Computed values

formula & theory & remark & lowest hopping diffusion barrier [eV] & adatom migration barrier for hopping in the second most favourable direction [eV] \\
\hline
N adatom on Mo(211) & DFT (PBEsol) & the same calculation in r2SCAN+rVV10 missed its lab check on barriers & 0.659 & 1.106 \\